Computed values

1. clean ruthenium (0001) surface, reaction Hf(MeCp)2Me(OMe) → Hf(MeCp)2(OMe)* + Me* (Hf(MeCp)2Me(OMe) = methoxo(methyl)bis(methylcyclopentadienyl)hafnium) at a full inhibitor layer of 3-hexyne (bound by hexyne → C6H9* + ½ H2; 3.2 per nm²), 1.57 nm² of surface per supercell: r²SCAN+rVV10 (remark: an unconfirmed saddle) atoms-in-molecules (AIM) charge of the reacting Ru atom at the transition state 0.30 e, atoms-in-molecules (AIM) charge of the reacting Hf atom at the transition state 2.24 e, atoms-in-molecules (AIM) charge of the reacting C atom at the transition state -0.31 e